Calculated properties

We ran r²SCAN on In$_3$Cu$_5$O$_4$ (space group #5) and found that its V/N is 16.6 A^3/atom.

We ran RPBE on Fe$_2$PtNi$_9$ (space group #123) (remark: doubtful: it includes the strain energy of another functional's geometry) and found that its enthalpy of formation is -0.05 eV per atom.

We ran GGA-PBEsol on Tl2BiSbSe4 (space group C2/m) (+1% biaxial strain in the (010) plane) and found that its longest Se bond length in the first coordination shell is 3.232 Å and its out-of-plane strain normal to (010) is -0.682 %.

When CdInTeSe (space group P4/mmm) (+3% uniaxial strain along [110]) is calculated with CHGNet 0.3.0 (machine-learned potential), the V/N is 28.1 A^3/atom.

When rock-salt yttrium antimonide is calculated with r2SCAN+SOC, the DOS within ~0.2 eV of E$_F$ is 0.111 states/eV per atom, the shear modulus (VRH average) is 39.98 GPa, the VRH-averaged elastic modulus E is 99.19 GPa, the single-crystal elastic constant C11 is 151.6 GPa, the single-crystal elastic constant C12 is 19.77 GPa and the single-crystal elastic constant C44 is 28.26 GPa.

We ran HSE on Sr$_2$ZrTiO$_6$ (space group #38) and found that its calculated direct band gap is 3.933 eV.

When VSiC$_2$ (space group #156) (spins ferromagnetic) is calculated with r²SCAN, the DOS within ~0.4 eV of E$_F$ is 0.366 states/eV per atom, the spin polarization P close to the Fermi level is 65.28 % and the maximum local spin moment is 0.900 Bohr magnetons.

We ran AM05 on B2 RuAl (space group Pm-3m) and found that its DOS within ~0.2 eV of E$_F$ is 0.774 states/eV per atom and its average Fermi velocity is 5.698 10⁵ m/s.

We ran r²SCAN on YB$_3$O$_6$ (yttrium metaborate) (space group #72) and found that its harmonic mean of the directional hole effective masses is 2.275 m_0.

When a sheet of MoWS4 (+3% uniaxial strain in its plane, at right angles to a shortest lattice vector) is calculated with GGA-PBE, the electron effective mass m* is 0.37 m_0.

We ran GGA-PBE on perovskite KTO (remark: doubtful) and found that its harmonic mean of the directional hole effective masses is 1.517 m_0.

When a 2D sheet of GeSe (germanium selenide) (+1.5% biaxial strain in its plane) is calculated with GGA-PBEsol, the ionization energy is 4.52 eV.

When Co$_2$Ni$_3$Si$_{10}$ (space group #166) (-1.6% biaxial strain in the (0001) plane) is calculated with GGA-PBEsol, the DOS within ~0.4 eV of E$_F$ is 0.207 states/eV per atom, the strain-induced change in total energy is 7.464 meV atom⁻¹ and the average in-plane normal stress (+ tensile, − compressive) is -6.084 GPa.

When TiSi$_3$C$_4$ (space group #156) is calculated with GGA-PBE, the volumetric mass density is 3.337 g/cm³, the mean nearest-neighbour distance is 1.919 Å, the unit-cell edge length a is 3.146 Å, the c-axis lattice parameter is 10.46 Å and the mean Ti-site bond distance (CN = 4) is 2.016 Å.

We ran DFT-LDA on ThPdSn (space group #216) and found that its V/N is 24.7 A^3/atom.

When CsFe$_2$SiAs (space group #107) is calculated with GGA-PBE, the magnetization M is 0.47 μ_B/atom.

We ran GGA-PBE on CdZrCSe (space group P3m1) and found that its V/N is 23.1 A^3/atom.

When ordered VS$_{0.5}$Se$_{1.5}$ (space group #164) is calculated with r²SCAN (remark: doubtful: it includes the strain energy of another functional's geometry), the enthalpy of formation is -0.87 eV per atom.

When InAg$_3$O$_2$ (space group #166) is calculated with SevenNet-0 (machine-learned potential), the enthalpy of formation is -0.25 eV per atom.

We ran GGA-PBEsol on ordered AlP$_{0.8}$As$_{0.2}$ (space group #44) (-3% uniaxial strain along [100], other dimensions held) (remark: doubtful) and found that its electron effective mass m* is 0.32 m_0.

Measurements on ZnS (F-43m) find a band gap of 3.8 eV (sphalerite, p-type). We ran GW (G0W0@PBE) on zinc-blende ZnS (space group F-43m) and found that its calculated direct band gap is 3.248 eV.

We ran GGA-PBEsol on orthorhombic Ag1 As2 Cu1 S2 (space group Pmc2<sub>1</sub>) and found that its unit-cell edge length a is 3.827 Å, its lattice parameter b is 5.656 Å, its c-axis lattice parameter is 11.49 Å, its volumetric mass density is 5.146 g/cm³, its mean nearest-neighbour distance is 2.300 Å and its shortest Cu–neighbor distance in the first coordination shell is 2.263 Å.

We ran AM05+U on LiZnSb (lithium zinc antimonide) (space group #186) (+2.4% uniaxial strain along [010], other dimensions held) and found that its harmonic mean of the directional hole effective masses is 0.164 m_0.

We ran GFN1-xTB (tight binding) on ordered Sn$_{0.25}$Ge$_{0.75}$ (space group #164) (+4.5% biaxial strain in the (0001) plane) and found that its strain-induced change in total energy is 33.21 meV atom⁻¹ and its average in-plane normal stress (+ tensile, − compressive) is 4.304 GPa.